GB diffusion of Ge in the Σ5 (210)[001] symmetric tilt GB of fcc Cu / RPBE (remark: the same calculation in r2SCAN missed its lab check) / solute segregation energy from the preferred site in bulk copper (negative for binding): -0.35 eV